Computed values

We ran B3LYP-D4/C-PCM on the fourth transition state in the aqueous cleavage of the Si-N bond of Si(NH2)F2-N(SiH3)2 (a cluster model of silicon nitride) by OH⁻ with N(CH3)4⁺ (3 further explicit waters, etchant at 1 mol/L, its parts already together, associative path; at this point: Si-N breaks) and found that its internuclear distance of the scissile Si–N bond to the leaving group is 2.549 angstrom and its imaginary frequency (absolute value) is 91 cm^-1.